Simulation summary

Calculations on the gas-phase oxidative addition Ir(MeCp) + GeH4 → IrH(GeH3)(MeCp) with r2SCAN-D4//ωB97X-D3(BJ) (remark: the same calculation in ωB97M-V missed its lab check on transition metals' reaction enthalpies; strong spin-orbit coupling is left out) yield an enthalpy change of the reaction at 298 K of -307.9 kJ mol⁻¹.
Calculations on the gas-phase formation of RhHCl₂ and SiCl(CH₃)₃ from RhCl₃ and SiH(CH₃)₃ via ligand exchange with PBE0-D3(BJ)//ωB97X-D3(BJ) (remark: not checked against measurements; a ground state's spin is unsure) yield an enthalpy change of the reaction at 298 K of -140.4 kJ mol⁻¹.
Calculations on the gas-phase formation of SiHCl₂CH₃ and In(CH₃)₂Cl from SiHCl₃ and In(CH₃)₃ via ligand exchange with PW6B95-D3(BJ)//ωB97X-D3(BJ) (remark: not checked against measurements) yield an enthalpy change of the reaction at 298 K of -85.4 kJ mol⁻¹.
Calculations on the protolysis NiCl₂ + CH₃C(O)OH → Ni(CH₃C(O)O)Cl + HCl (gas phase) with PW6B95-D3(BJ)//ωB97X-D3(BJ) (remark: the same calculation in ωB97M-V missed its lab check on transition metals' reaction enthalpies) yield an enthalpy change of the reaction at 298 K of -3.8 kJ mol⁻¹.